Simulation summary

Q: What does r²SCAN+rVV10 give for face-centered cubic aluminum (111) on top of orthorhombic aluminum titanate (011)?
A: The shortest distance across the interface is 1.83 angstrom and the interface dipole barrier is 0.525 eV.

Q: What does r²SCAN+rVV10 give for tetragonal MnGa (001) on top of mullite-type Bi$_{2}$Al$_{4}$O$_{9}$ (001), fit 2?
A: The shortest distance across the interface is 1.85 angstrom.

Q: What does r²SCAN+rVV10 give for hexagonal rhenium (10$\bar{1}$1) on top of columbite-type magnesium niobate (100)?
A: The shortest distance across the interface is 2.03 angstrom and the interface dipole barrier is 1.95 eV.

Q: What does r²SCAN+rVV10 give for tetragonal pentamolybdenum trisilicide (110) on top of hexagonal silver cobalt oxide (0001)?
A: The shortest distance across the interface is 2.31 angstrom and the interface dipole barrier is 0.0646 eV.

Q: What does r²SCAN+rVV10 give for tetragonal Hf$_{3}$Te$_{2}$ (001) on top of tetragonal Ga$_{2}$AsP (001) [zincblende (100)]?
A: The shortest distance across the interface is 3.24 angstrom and the interface dipole barrier is -0.515 eV.

Task: estimate the r²SCAN+rVV10 result for P-3m1 Ta2C(0001) on Fm-3m KF(100).
Answer: shortest distance across the interface 2.19 angstrom and interface dipole barrier 4.49 eV

Task: estimate the r²SCAN+rVV10 result for orthorhombic zinc monoantimonide (100) on top of silica (001) (I$\bar{4}$2d).
Answer: shortest distance across the interface 1.86 angstrom

Task: estimate the r²SCAN+rVV10 result for cubic MgPd (100) on top of orthorhombic rhodium(III) sulfide (100).
Answer: shortest distance across the interface 2.45 angstrom and interface dipole barrier -1.48 eV